HSE06 predicts that AsNbO4 (Cmcm) (on the lattice of AsVO4) has a calculated E_g^dir of 1.201 eV.
PBE gives In3Ga3Al2N8 (Cm) (+3% biaxial strain in the (100) plane) a mean atomic volume of 13.6 Å³/atom.
PBE gives a two-dimensional (2D) nanosheet of yttrium(III) chloride a softest optical mode frequency at q = 0 (negative if unstable) of 52.43 cm⁻¹.
PBE predicts that BaFeF4 (Cmc21) (no spin) has a total energy with respect to the ferromagnetically initialised solution of 1464 meV per Fe atom.
PBEsol predicts that Ga2Al2Sb3As (R3m) has a mean atomic volume of 27.5 Å³/atom.
r2SCAN gives rock-salt HfN (Fm-3m) (-1.5% biaxial strain in the (001) plane) a density of states within about 0.2 eV of the Fermi energy of 0.286 states/eV per atom, a ⟨v_F⟩ of 11.34 10⁵ m/s and an average in-plane stress (σ_xx + σ_yy)/2 (tensile > 0) of -11.65 GPa.
PET-MAD-S 1.6 (machine-learned potential) predicts that ZrNb3N4 (R-3m) (at 4 GPa) has a mean atomic volume of 11.0 Å³/atom.
LDA gives 4H-SiC (P63mc) (-3% biaxial strain in the (0001) plane) an E(ε) − E(0) of 38.33 meV/atom and an average in-plane stress (σ_xx + σ_yy)/2 (tensile > 0) of -20.96 GPa.
PBE predicts that Pb2HfSnO6 (Pmm2) (-1% biaxial strain in the (010) plane) has an E(ε) − E(0) of 2.391 meV/atom and an average in-plane stress (σ_xx + σ_yy)/2 (tensile > 0) of -2.439 GPa.
PET-OMAD-S (machine-learned potential) predicts that Y3Si6N11 (P4bm) has a mean atomic volume of 11.9 Å³/atom.
As measured, unstrained HfO2 (monoclinic, P21/c) has a highest zone-centre phonon of 774 cm⁻¹ (highest Raman-active mode, Raman spectroscopy). MACE-MPA-0+D3(BJ) (machine-learned potential) predicts that anatase HfO2 (I41/amd) (+0.5% biaxial strain in the (001) plane) (remark: without LO-TO splitting) has a top zone-centre optical mode of 569 cm⁻¹.
r2SCAN predicts that molybdenum diphosphide (C2/m) (+2% uniaxial strain along [010]) has a density of states within about 0.2 eV of the Fermi energy of 0.245 states/eV per atom.